First-principles data

- WTaCo3Ir (space group R3m): WC density of states within about 0.2 eV of the Fermi level 1.261 states/eV per atom
- Au3Ag4Cu2In3 (space group P3m1): PET-MAD-S 1.6 (machine-learned potential) formation energy 0.06 eV per atom
- RuCoSi (space group P4/nmm): PBEsol calculated band gap 0.00 eV
- MgHg4STe4 (space group I-4m2): PBEsol (remark: without LO-TO splitting) highest zone-center phonon frequency 268 cm⁻¹
- NaMnAsO4 (space group I-4), parallel spin alignment: HSE06 calculated band gap 3.32 eV
- CaMgCo4 (space group F-43m): SevenNet-0 (machine-learned potential) volume 14.4 Å³ per atom
- ZrNbTi2V2Ru2 (space group P-4m2): r2SCAN calculated band gap 0.00 eV
- CuSnOS (space group P4/nmm): PBEsol+DMFT calculated band gap 0.00 eV